PET-MAD-S 1.6 (machine-learned potential) run on chalcopyrite magnesium silicon arsenide (I-42d, no. 122) finished: cell volume per atom = 23 Å^3/atom